DFT results

Q: What does rev-vdW-DF2 give for Mo in place of one Si atom 3.5 Å below the Ni-terminated δ-Ni2Si(100) surface (axes b < a < c) (remark: this method missed its lab check on pure metals; the clean slab may be magnetic; metastable, as a structure with a displaced host atom lies lower)?
A: The substitutional energy of Mo at the Si site (μ_Mo and μ_Si from the pure solids) is 2.66 eV.

Q: What does r2SCAN+rVV10 give for the reaction SiCl2(g) + Cl* → SiCl3* (insertion in a surface bond) at a surface Ge atom next to Si on Si(001) surface with a 2×1 surface unit cell and Cl termination (2.36 nm² simulation cell)?
A: The zero-point vibrational contribution to the activation energy out of the adsorbed precursor state is 0.00 eV, the zero-point energy correction to the transition-state energy relative to the separated reactants is 0.02 eV, the zero-point energy correction to the adsorption energy before reaction is 0.02 eV and the ZPE contribution to the overall reaction energy, from the separated reactants to the product is 0.07 eV.

Task: estimate the CCSD(T)//ωB97X-D3(BJ) result for the electron-induced heterolytic cleavage CHFCl2 → CFCl2⁺ + H⁻ in the gas phase (remark: not checked against measurements).
Answer: minimum energy thermochemically required for the reaction at 0 K 11.63 eV

Task: estimate the a collision-limit estimate on ωB97M(2)//PBE0-D3(BJ) result for the gas-phase reaction HfF4(NMe3) → HfF4 + NMe3 (remark: not checked against measurements).
Answer: upper-bound log10 k(p→∞) at 200 °C, with k in s⁻¹ 4.9, upper-bound log10 k(p→∞) at 300 °C, with k in s⁻¹ 7.2 and upper-bound log10 k(p→∞) at 400 °C, with k in s⁻¹ 8.8

Q: What does r²SCAN give for missing oxygen atom in amorphous In-Zn oxide with an In-to-Zn atomic ratio of 1:5 (realization no. 3 of the 150-atom cell, electron chemical potential at the CBM, atomic reference ½O2) (remark: a learned potential made the glass; not checked against measurements)?
A: The formation energy at the most stable site in charge state 0 is 2.88 eV.

Q: What does r2SCAN+rVV10//rev-vdW-DF2 give for MoO2Br* → MoO2* + Br* on Mo(321) (remark: the same calculation in rev-vdW-DF2 missed its lab check)?
A: The forward activation barrier from the adsorbed reactant is 0.01 eV.

Task: estimate the PBEsol ΔSCF on r2SCAN+rVV10 geometries result for the hydroxylated (001) face of monoclinic-phase ZrO2 bearing 7.5 bridging OH groups per square nanometer (remark: its lab check passed, but had no case like this; its calibration, in a metal, may not carry over).
Answer: Zr 3d5/2 binding energy (interior line, about 5 Å deep, referenced to the vacuum level, calibrated to one measured line) 186.25 eV

Q: What does RPBE-D3//r2SCAN+rVV10 give for AlMe3 adsorbed on bare wurtzite ZnO(10-10) (not dissociated, surface concentration 0.75E14 cm-2) (remark: not checked against measurements; at best metastable, as a reacted form is lower in r2SCAN+rVV10)?
A: The binding energy relative to ½ Al2Me6(g) (negative = more stable than the free dimer) is -1.90 eV.

Task: estimate the HSE06-D3(BJ)//r2SCAN+rVV10 result for the etch step (*Si)2(*SiCl)SiCl + HCl(g) → (*Si)(*SiCl)SiCl2 + *SiH (HCl breaking the Si-Si back bond; biaxially strained by -2%) on (2×1) Si(100) with one chlorine atom chemisorbed on each atom of the surface dimers (lateral cell size: 1.14 nm²) (remark: not checked against measurements).
Answer: initial-state adsorption energy E_ad (negative for binding) -0.16 eV and reaction energy ΔE_r (product relative to isolated reactants) 0.35 eV

Q: What does B2GP-PLYP-D3(BJ)//ωB97X-D3(BJ) give for the gas-phase dissociative ionization e⁻ + SiCpCl3 → SiCpCl2 + Cl⁺ + 2 e⁻ (remark: not checked against measurements)?
A: The minimum energy thermochemically required for the reaction at 0 K is 17.59 eV.

Task: estimate the HISS result for F on O's site in amorphous In-Ga-Zn oxide (In:Ga:Zn = 5:1:6) (at an O site originally bonded to Zn at 1.97 Å, In at 2.05 Å, In at 2.12 Å, Zn at 2.33 Å) (remark: a learned potential made the glass; not checked against measurements; one site in one model).
Answer: reaction energy E_r for occupying the vacant O site from ½F2 (charge state going from 0 to +1, electron chemical potential at the CBM, negative if downhill) -4.28 eV and reaction energy E_r for occupying the vacant O site from ½F2 (charge state going from +2 to +1, electron chemical potential at the CBM, negative if downhill) -4.68 eV

Task: estimate the r²SCAN result for N impurity in the Σ27 (115)/[1-10] symmetrical tilt grain boundary of fcc Cu (preferred interstitial site, areal solute density 1/1.00 nm⁻²) (remark: this method missed its lab check).
Answer: segregation energy relative to an interstitial site in bulk Cu (negative = favorable segregation) -0.63 eV